[GGA-PBEsol] cubic CoAl [Pm-3m], free-standing 1.2 nm thick (110) film, conduction along [001] at 300 K, 6 atomic planes thick (remark: not checked against measurements): ballistic conductance per width (Fermi level shifted by -0.2 eV) = 12.1 G₀/nm, ballistic conductance per width (Fermi level shifted by -0.1 eV) = 11.9 G₀/nm, ballistic conductance per width (Fermi level shifted by +0.1 eV) = 9.98 G₀/nm, ballistic conductance per width (Fermi level shifted by +0.2 eV) = 9.56 G₀/nm
[r²SCAN] orthorhombic TiSi2 [Fddd], free-standing 1.98 nm thick (111) film, a < b < c, 32 atomic layers thick, both surfaces Si-terminated, cut 0.28 Å above the next Si plane, T = 300 K, transport along [10-1] (remark: not checked against measurements; partly reconstructed from the ideal cut): ballistic conductance per width = 10.8 G₀/nm, ballistic conductance per cross-sectional area = 0.423 ×10¹⁵ S/m², ratio to the bulk's ballistic conductance per area = 0.726, ratio to the bulk's conductivity (at the same constant relaxation time) = 0.448
[r²SCAN] Rh [Fm-3m], free-standing 1.1 nm thick (111) film, 5 atomic layers, with 8 Cl atoms/nm² adsorbed in an ordered layer on the top face, 300 K, current along [1-21] (remark: not checked against measurements; the adsorbed atoms are so close that they probably repel and overlap): ballistic conductance per width = 21.8 G₀/nm, ballistic conductance per cross-sectional area = 1.54 ×10¹⁵ S/m², ratio to the bulk's ballistic conductance per area = 0.667, ratio to the bulk's conductivity (at the same constant relaxation time) = 0.471
[RPBE on rescaled r2SCAN geometries] cubic NiAl [Pm-3m], free-standing 0.74 nm thick (111) film, conduction along [10-1] at 300 K, ordered array of 7.1 oxygen adatoms per nm² on the upper face of 9 atomic layers ending in aluminum on both sides (remark: not checked against measurements): ballistic conductance per width = 4.57 G₀/nm, ballistic conductance per cross-sectional area = 0.468 ×10¹⁵ S/m², ratio to the bulk's ballistic conductance per area = 0.469, ratio to the bulk's conductivity (at the same constant relaxation time) = 0.355, ratio to the clean film's ballistic conductance (along the same crystal direction) = 0.460
[RPBE on rescaled r2SCAN geometries] Ir [Fm-3m], free-standing 0.77 nm thick (100) film, 4 atomic layers, with 6.7 Cl atoms/nm² adsorbed in an ordered layer on the top face, 300 K, current along [001] (remark: not checked against measurements): ballistic conductance per width = 14.7 G₀/nm, ballistic conductance per cross-sectional area = 1.47 ×10¹⁵ S/m², ratio to the bulk's ballistic conductance per area = 0.730, ratio to the bulk's conductivity (at the same constant relaxation time) = 0.421, ratio to the clean film's ballistic conductance (along the same crystal direction) = 0.667
[RPBE on rescaled r2SCAN geometries] cubic Mo [Im-3m], free-standing 1.12 nm thick (110) film, 5 layers of atoms, upper face decorated with ordered hydrogen adatoms (7.1 nm⁻²), J ∥ [1-1-1], T = 300 K (remark: not checked against measurements): ballistic conductance per width = 17.0 G₀/nm, ballistic conductance per cross-sectional area = 1.17 ×10¹⁵ S/m², ratio to the bulk's ballistic conductance per area = 0.961, ratio to the bulk's conductivity (at the same constant relaxation time) = 0.666, ratio to the clean film's ballistic conductance (along the same crystal direction) = 0.864
[PBEsol + non-self-consistent spin-orbit coupling on rescaled r2SCAN geometries] tetragonal MoSi2 [I4/mmm], free-standing 1.19 nm thick (101) film, [1-1-1] transport at 300 K, 12 atomic layers, two Si-terminated surfaces with an as-cut outer Si–Mo interlayer distance of 0.99 Å (remark: not checked against measurements): ballistic conductance per width = 6.24 G₀/nm, ballistic conductance per cross-sectional area = 0.409 ×10¹⁵ S/m², ratio to the bulk's ballistic conductance per area = 2.64, ratio to the bulk's conductivity (at the same constant relaxation time) = 1.42
[r²SCAN] hexagonal Ru [P63/mmc], free-standing 1.71 nm thick (0001) film, 8 layers of atoms, upper face decorated with ordered fluorine adatoms (7.9 nm⁻²), J ∥ [1-100], T = 300 K (remark: not checked against measurements): ballistic conductance per width = 30.4 G₀/nm, ballistic conductance per cross-sectional area = 1.38 ×10¹⁵ S/m², ratio to the bulk's ballistic conductance per area = 0.981, ratio to the bulk's conductivity (at the same constant relaxation time) = 0.772, ratio to the clean film's ballistic conductance (along the same crystal direction) = 0.922